With RPBE, we obtain for the (010) face of Ga2NiTb (No. 63) (remark: on (010), nearest to Ga) a barrier to splitting gaseous N2 in RPBE of 1.24 eV, a barrier to splitting adsorbed N2 in RPBE of 1.51 eV, a transition-state energy for splitting N2 in RPBE of 1.24 eV and an energy of N2's fragments side by side in RPBE of 0.10 eV.